{"compound": "Au", "space_group": "Fm-3m", "system": "(001) surface, 8.2 Å film", "method": "EAM (force field)", "surface energy per unit area [J/m²]": 0.92, "measured": "Au (Fm-3m): mean surface energy 1.37 J/m² (in ultra high vacuum or helium)"}
{"compound": "(100) PdNiGeSi surface", "space_group": "Pmn2_1, no. 31", "system": "7.0 Å film", "method": "DFT (r2SCAN)", "WF [eV]": 4.59}
{"compound": "Bi4PO4Cl", "space_group": "C2/m", "system": "(010) surface, 3.9 Å film", "method": "DFT-PBE", "IP [eV]": 4.63}
{"compound": "Bi2GaSbTe6", "space_group": "Cm", "method": "DFT (LDA)", "mean density of states in a window of roughly ±0.4 eV centred on EF [states/eV per atom]": 0.354}
{"compound": "LaScAs2O8", "space_group": "I-4m2", "method": "DFT-PBEsol", "electron effective mass m* [m_0]": 0.51}
{"compound": "Au3Ag2 intermetallic", "space_group": "Immm, no. 71", "system": "(001) surface plane, 14.3 Å film", "method": "DFT-PBEsol", "WF [eV]": 4.31}
{"compound": "(11-20) Si2GeSn surface", "space_group": "R3m, no. 160", "system": "6.2 Å film, hydrogen-capped", "method": "DFT-PBE", "EA [eV]": 3.36}
{"compound": "InS (indium sulfide)", "space_group": "C2/m, no. 12", "system": "point defect V(In)⁰, under +1% of biaxial strain in the (001) plane, 36-atom cell, In-rich", "method": "PET-OMat-S (machine-learned potential)", "remark": "doubtful: it includes the strain energy of another functional's geometry", "formation energy [eV]": 1.65}